DFT results

* rhombohedral Al₄PAs₂Sb [R3m, No. 160]: PBEsol atomic volume 23.7 A^3/atom
* CrB-type YGe, +0.8% biaxial strain in the (001) plane: HSE06 atomic volume 22.9 A^3/atom